Computed values

formula; space group; system; method; result
Fe5Ga; Cmmm, No. 65; +0.8% biaxial strain in the (001) plane; PBEsol+DMFT; "maximum long-time d-shell magnetic moment in the paramagnetic phase 2.251 Bohr magnetons; largest unscreened (instantaneous) d-shell local moment 2.578 Bohr magnetons"
Sc2TiCu3; Cmmm, No. 65; -; PBEsol+DMFT; "maximum long-time d-shell magnetic moment in the paramagnetic phase 0.620 Bohr magnetons; largest unscreened (instantaneous) d-shell local moment 1.752 Bohr magnetons; quasiparticle mass enhancement 1.294"
Heusler MnCo2Ge; -; -3% biaxial strain in the (001) plane; PBEsol+DMFT; "maximum long-time d-shell magnetic moment in the paramagnetic phase 3.303 Bohr magnetons; largest unscreened (instantaneous) d-shell local moment 3.503 Bohr magnetons"
Ti3Al; I4/mmm; -; PBEsol+DMFT; "maximum long-time d-shell magnetic moment in the paramagnetic phase 0.200 Bohr magnetons; largest unscreened (instantaneous) d-shell local moment 1.672 Bohr magnetons; quasiparticle mass enhancement 1.216"
TiPt4Al; Cmmm, No. 65; +3% biaxial strain in the (001) plane, other dimensions held; PBEsol+DMFT; "maximum long-time d-shell magnetic moment in the paramagnetic phase 0.066 Bohr magnetons; largest unscreened (instantaneous) d-shell local moment 1.524 Bohr magnetons; quasiparticle mass enhancement 1.044"
Ti3PbB; Pm-3m; on the lattice of Ti3GaB; PBEsol+DMFT; "maximum long-time d-shell magnetic moment in the paramagnetic phase 0.186 Bohr magnetons; largest unscreened (instantaneous) d-shell local moment 1.629 Bohr magnetons; quasiparticle mass enhancement 1.249"
Ba2TiNbO6; Fm-3m, No. 225; at 6 GPa; PBEsol+DMFT; "maximum long-time d-shell magnetic moment in the paramagnetic phase 0.141 Bohr magnetons; largest unscreened (instantaneous) d-shell local moment 1.427 Bohr magnetons; quasiparticle mass enhancement 1.230"
BaRh2O6; P-31m, No. 162; -; PBEsol+DMFT; "maximum long-time d-shell magnetic moment in the paramagnetic phase 0.185 Bohr magnetons; largest unscreened (instantaneous) d-shell local moment 1.470 Bohr magnetons; quasiparticle mass enhancement 1.151"
MoGeO2; R-3m, No. 166; -; PBEsol+DMFT; "maximum long-time d-shell magnetic moment in the paramagnetic phase 0.119 Bohr magnetons; largest unscreened (instantaneous) d-shell local moment 1.634 Bohr magnetons; quasiparticle mass enhancement 1.129"
Pt2CoIn; P4/mmm, No. 123; on the lattice of Pt2AuIn; PBEsol+DMFT; "maximum long-time d-shell magnetic moment in the paramagnetic phase 1.912 Bohr magnetons; largest unscreened (instantaneous) d-shell local moment 2.001 Bohr magnetons"
D022 vanadium trialuminide; -; +4.5% shear strain between [100] and [001]; PBEsol+DMFT; "maximum long-time d-shell magnetic moment in the paramagnetic phase 0.169 Bohr magnetons; largest unscreened (instantaneous) d-shell local moment 1.848 Bohr magnetons; quasiparticle mass enhancement 1.249"
VCoAs; P4/nmm, No. 129; -; PBEsol+DMFT; "maximum long-time d-shell magnetic moment in the paramagnetic phase 0.445 Bohr magnetons; largest unscreened (instantaneous) d-shell local moment 1.825 Bohr magnetons; quasiparticle mass enhancement 1.617"